Computed values

Si2CGe (P3m1), B substituting for C (site 2 of 2), 12.5% B by PBEsol -> density of states within about 0.4 eV of the Fermi level 0.159 states/eV per atom
Be₅CdO₆ (Cm, no. 8), neutral Be vacancy (site 1 of 5), simulation box of 36 atoms by HSE06+D3(BJ)-ATM -> calculated widest gap near the Fermi level 3.557 eV, calculated gap between filled and empty levels 0.000 eV, net spin moment of the cell 2 μB, largest spin moment on one atom 0.392 μB